Calculated properties

Calculations on Cl2/SiO2 (single molecule on a pristine free-standing hexagonal bilayer) with RPBE-D3(0) on r2SCAN+rVV10 geometries (remark: r2SCAN+rVV10 missed its lab check on the few such cases measured) yield an adsorption energy E_ads in the physisorbed state (negative when bound) of -0.226 eV and a potential energy at the intrapore minimum (free-gas limit taken as zero) of 1.34 eV.